{"formula": "amorphous InGaZnO4 of low density (5.53 g/cm³)", "case": "In atom (neighbours O at 2.16, 2.19, 2.21, 2.21, 2.23 and 2.32 Å; nearest metal Zn at 3.04 Å), defect-free, quenched sample 2", "xc": "LAK ΔSCF on r²SCAN geometries", "remark": "not checked against measurements; a learned potential made the glass", "core-level In 3d binding-energy shift (relative to its element's mean in the defect-free film) [eV]": 0.17}